Formula  System  Theory  Remark  C_Q(⁷¹Ga) [MHz]  Quadrupolar asymmetry parameter ηQ
amorphous form of InGaZnO4  Ga atom (bonded to 4 O; 3.55 Å from the defect) at an O vacancy holding two H (charge +2; as one H on metal and a hydroxyl; the missing O was bonded to 2 In, 1 Ga and 1 Zn; nearest metals In at 2.0 Å, Zn at 2.1 Å, Ga at 2.3 Å, In at 2.8 Å and Zn at 3.2 Å)  r²SCAN  such values missed their lab check; a learned potential made the glass; the sign means little, as η is near 1  24.8  0.92